{"formula": "β-gallium sesquioxide", "sg": "#12", "case": "Be–Ca defect pair (Be_Ga–Ca_Ga), charge 0, at a 6-fold site of Ga and a 4-fold site of Ga, C1 symmetry, local vibrational mode: the 2nd highest of 2, shared by the defect's O and Be", "xc": "HSE06 at r2SCAN's lattice", "remark": "its lab check passed, but had no case like this", "harmonic wavenumber ν̃ [1/cm]": 948}
{"formula": "elementary step SiBr* + H* -> HBr* + Si* on the Si-terminated HfSi(210) surface (axes b < c < a)", "xc": "RPBE//rev-vdW-DF2", "remark": "not checked against measurements", "reaction energy for separately adsorbed reactants and products [eV]": 0.89}
{"formula": "β-trisilicon tetranitride", "sg": "#176", "case": "B–Hf defect pair (B_Si–Hf_Si), in its lowest form at each charge", "xc": "HSE06", "remark": "not checked against measurements", "relaxation volume in charge state 0 [Å^3]": 4.2}
{"formula": "InGaZnO4 quenched into the amorphous state at 3 K ps⁻¹", "case": "O atom (bonded to 2 In and 1 Ga; 3.26 Å from the defect) at interstitial H (charge -1; as H on metal; nearest metals In at 1.8 Å, Zn at 2.5 Å, Ga at 2.9 Å, In at 3.1 Å and Ga at 3.1 Å)", "xc": "r2SCAN", "remark": "such values missed their lab check; a learned potential made the glass; usually not the lowest form at this charge; includes a lasting rearrangement of the glass", "electric quadrupole coupling constant C_Q of the O-17 nucleus [MHz]": 5.01, "EFG asymmetry parameter η": 0.08}
{"formula": "4H-carborundum", "case": "Be–F defect pair (Be_Si–F_i), 4H polytype, charge 0, spin 1/2, on the hexagonal site of Si, about Cs symmetry, nucleus: C with 4 Si at 1.88 to 1.89 Å, 2.87 Å from the atom with the most spin, mean of 2 alike", "xc": "PBEsol on HSE06 geometries", "carbon-13 contact hyperfine coupling [MHz]": 9.28, "axial component b of the carbon-13 hyperfine tensor (A∥ = a + 2b) [MHz]": 4.68, "net unpaired spin inside the atomic Voronoi polyhedron [electrons]": 0.042}
{"formula": "bare Al(111)", "case": "band of the symmetric C-H stretch of CH2 bonded to C and Ru (2 modes per cell) at the reacting site after the step Ru(dmbd)(CO)3 → Ru(dmbd)(CO)2* + CO* (dmbd = 2,3-dimethylbutadiene), 1.1 nm² cell", "xc": "rev-vdW-DF2", "remark": "such values missed their lab check in r2SCAN+rVV10; the product may have lower forms", "intensity-weighted mean harmonic frequency [1/cm]": 3023}
{"formula": "α-cristobalite SiO2(101) with 4.9 single silanols per nm²", "case": "reaction B-O-H* + GaMe3 → B-O-GaMe2* + CH4 (next cycle's ligand exchange; following O-H* + BCl3 → O-BCl2* + HCl and then O-BCl2* + H2O → O-BCl(OH)* + HCl and then O-BCl(OH)* + H2O → O-B(OH)2* + HCl; the grafted B is bonded to one O of the surface), 1.63 nm² cell", "xc": "transition-state theory on HSE06-D3(BJ)//r2SCAN+rVV10 with a ωB97M-V cluster correction", "remark": "r2SCAN+rVV10 missed its lab check on barriers", "log10(r/s⁻¹) per free site from the gas at 1 Torr and 100 °C": -3.5, "log10(r/s⁻¹) per free site from the gas at 1 Torr and 200 °C": -2.8, "log10(r/s⁻¹) per free site from the gas at 1 Torr and 300 °C": -2.3, "log10(r/s⁻¹) per free site from the gas at 1 Torr and 400 °C": -1.9, "log10(kf/s⁻¹) at 100 °C starting from the adsorbed pre-reaction complex": -1.3, "log10(kf/s⁻¹) at 200 °C starting from the adsorbed pre-reaction complex": 1.7}
{"formula": "the reactant complex of the gas-phase protolysis IrCl3 + H2O2 → Ir(OOH)Cl2 + HCl", "case": "triplet", "xc": "ωB97X-D3(BJ)", "entropy relative to the separated reactants at 298 K and 1 bar [J/(mol K)]": -161.4, "Hirshfeld charge of the first reactant fragment [e]": -0.20, "sum of atomic spin populations over the first reactant": 1.96}
{"formula": "clean (10-10) facet of AlN", "case": "ordered monolayer of the alcohol C8H18O (R-OH → RO* + H*, R = octyl, H* on a surface anion)", "xc": "BEEF-vdW on rev-vdW-DF2 geometries", "remark": "not checked against measurements; a small difference, which magnifies errors", "reaction energy ΔEr per molecule inserted into the monolayer (from 2.59 to 3.24 molecules/nm², negative if downhill) [eV]": -3.8, "reaction energy ΔEr per molecule inserted into the monolayer (from 3.24 to 4.32 molecules/nm², negative if downhill) [eV]": -3.1}
{"formula": "zinc-blende indium monophosphide", "case": "P–vacancy defect pair (P_In–v_In), charge 0, spin 1/2, about Cs symmetry, nucleus: In with 4 P at 2.55 to 2.57 Å, 2.55 Å from the atom with the most spin", "xc": "PBEsol on HSE06 geometries", "remark": "a lower, rearranged state exists", "net unpaired spin inside the atomic Voronoi polyhedron [electrons]": 0.005}
{"formula": "adsorbate-free Ir(111)", "case": "band of the antisymmetric C-H stretch of CH3 bonded to Si (6 modes per cell) at the reacting site after the step SiHMe3 → SiMe3* + H*, 1.0 nm² cell", "xc": "r2SCAN+rVV10", "remark": "the product may have lower forms", "average length of the stretching bonds [Å]": 1.097, "longitudinal interatomic force constant (Cartesian IFC) of the bond [eV/Å²]": 29.4}
{"formula": "a-In–Ga–Zn–O with cation ratio In:Ga:Zn = 1:1:4", "case": "H atom (neighbours Zn at 1.64 Å (which has 3 O), Zn at 1.73 Å (4 O); nearest O at 2.68 and 2.73 Å) at an O vacancy with one H 2.2 Å away (charge 0; as H on metal; the missing O was bonded to 4 Zn; the metals nearest to the vacant site are Zn at 1.5 Å, Zn at 2.3 Å, Zn at 2.9 Å, Zn at 3.1 Å and Zn at 3.2 Å)", "xc": "r2SCAN", "remark": "not checked against measurements; a learned potential made the glass; it may ionize in a larger cell; this form is never the stable one in HSE06", "A_iso(¹H) [MHz]": 21.8, "smallest-magnitude eigenvalue of the ¹H hyperfine matrix [MHz]": 20.2, "intermediate-magnitude principal value of the ¹H hyperfine tensor [MHz]": 20.6, "largest-magnitude principal value of the ¹H hyperfine tensor [MHz]": 24.6}
{"formula": "SiH3N(CH3)2 adsorbed on Si-terminated CoSi2(111) precovered with 2.7 Me-amd per nm²", "case": "1.49 nm² cell, Me-amd: N,N'-dimethylacetamidinate", "xc": "rev-vdW-DF2", "remark": "this method missed its lab check on clean surfaces; an adsorbed state may be short-lived; the layer has a lower arrangement that the search missed; the clean surface's cell may differ in width; it binds differently on the clean surface", "change in adsorption energy relative to the clean surface (positive = weaker binding) [eV]": 0.59}
{"formula": "the first transition state in the aqueous cleavage of the Al-N bond of Al(OH)F(H2O)-NHAl(OH)2(H2O) (a cluster model of AlN) by HF2⁻", "case": "3 further explicit waters, etchant at 1 mol/L, a path on which the metal first binds the new group; at this point: Al-F forms and H transfer", "xc": "B3LYP-D4/C-PCM", "Al-N bond distance (bond to the leaving group) [Å]": 1.918, "imaginary frequency magnitude [1/cm]": 73, "length of the forming Al–F bond [Å]": 2.605, "∠(forming bond, bond to LG) [deg]": 77}
{"formula": "ordered inverse spinel dizinc stannate", "sg": "#91", "case": "B interstitial (B_i), in the growth that favours it most, with chemical potentials relative to the elements of -2.44 eV for B", "xc": "r2SCAN with HSE06 band edges", "remark": "a lower state may be missing; not checked against measurements", "defect formation energy at the valence band maximum (q = +3) [eV]": -5.06, "defect formation energy E^f for a mid-gap Fermi level [eV]": -0.15}
{"formula": "interstitial hydrogen close to the interface between HfO2 and GaN(0001)", "case": "5.1 Å into the GaN from interface 2, the N face, (000-1), of GaN against HfO2, bonded to 1 N at charge +1, bonded to 3 Ga at charge -1", "xc": "HISS", "remark": "one site in one model; shallow levels aren't counted", "thermodynamically stable charge state for EF at the GaN valence band maximum [e]": 1, "charge state with the lowest formation energy for EF at the CBM of GaN [e]": -1}
{"formula": "gas-phase oxidative addition Rh(C2H4)2(acac) + CH3OH → RhH(C2H4)2(CH3O)(acac)", "case": "acac: acetylacetonate", "xc": "ωB97X-D3(BJ)", "Rh Hirshfeld charge (product) [e]": 0.49}
{"formula": "Mo", "sg": "Im-3m", "case": "Mn-N pair (Mn on Mo's site and interstitial N), 108-site supercell, 3.52 Å apart, sharing 2 host neighbours, N beside 6 Mo", "xc": "r2SCAN", "change in relaxation volume upon pair formation [Å^3]": 0.2, "max. displacement of a matrix atom [Å]": 0.37, "net Bader charge of manganese [e]": 0.27, "shortest Mn-Mo interatomic distance [Å]": 2.74, "off-center displacement of Mn [Å]": 0.03, "net Bader charge of nitrogen [e]": -1.51}
{"formula": "the gas-phase dissociation W(CO)4(NMe3) → W(CO)4 + NMe3", "xc": "B2GP-PLYP-D3(BJ)//ωB97X-D3(BJ)", "remark": "not checked against measurements", "bond dissociation energy at 0 K [eV]": 1.96}
{"formula": "aqueous ligand exchange [Ti(H2O)6]³⁺ + C2O4²⁻ → [Ti(C2O4)(H2O)4]⁺ + 2 H2O", "case": "ligand, in any protonation state: oxalate", "xc": "r2SCAN-D4/SMD//B3LYP-D4 with no outer waters", "remark": "the same calculation in ωB97M-V/SMD missed its lab check; the method's mean absolute error on like measurements is 10.1 log units", "common logarithm of the equilibrium binding constant at 25 °C": 25.2}
{"formula": "fivefold-coordinated site on ScF3(100)", "case": "reaction Sc* + F* + Htfac(g) → Sc(tfac)* + HF(g) (tfac = trifluoroacetylacetonate) at a top Sc atom (originally bonded to 5 F), 1.62 nm² cell", "xc": "RPBE//r2SCAN+rVV10", "remark": "not checked against measurements; includes a rearrangement of the surface", "ligand uptake energy (negative = exothermic) [eV]": 0.16}
{"formula": "W(110) with a 0.5 ML p(2×1) O overlayer in threefold hollow sites", "case": "reaction NH3 → NH2* + H* (dissociative adsorption), 1.13 nm² cell", "xc": "r2SCAN+rVV10", "ΔE_ZPE of the intrinsic activation barrier (adsorbed state → TS) [eV]": -0.19, "zero-point vibrational contribution to the energy of the activated complex, relative to the separated reactants [eV]": -0.06, "ZPE contribution to the adsorption energy of the precursor state before reaction [eV]": 0.13, "zero-point correction to ΔE_rxn, from the separated reactants to the product [eV]": -0.01}
{"formula": "In-Zn-O in the amorphous phase (In:Zn at. ratio 1:1)", "case": "In atom (bonded to 6 O; 3.88 Å from the defect) at an O vacancy with one H 4.1 Å away (charge -1; as H on metal; the missing O was bonded to 2 In and 2 Zn; the metals nearest to the vacant site are Zn at 1.6 Å, In at 1.8 Å, In at 2.5 Å, In at 3.1 Å and Zn at 3.3 Å)", "xc": "r2SCAN", "remark": "such values missed their lab check, which had only other elements; a learned potential made the glass; metals trap two of the electrons, and in HSE06 such forms are almost never as stable as charge +1", "C_Q (e²qQ/h) of ¹¹⁵In [MHz]": 158, "EFG asymmetry parameter η": 0.45}
{"formula": "Hf adatom on porous free-standing graphene lacking one six-atom ring, the 6 dangling-bond edge atoms each capped by one F", "case": "at the transition state for passing through", "xc": "r2SCAN+rVV10", "distance of the atom from the monolayer mid-plane [Å]": 1.94, "Hf Bader charge [e]": 1.33, "atomic moment of hafnium by Hirshfeld analysis [μ_B]": 1.38, "spin moment of the whole cell (N↑ − N↓) [μ_B]": 2, "nearest-neighbor Hf–F distance [Å]": 2.06, "nearest-neighbor Hf–C distance [Å]": 2.07}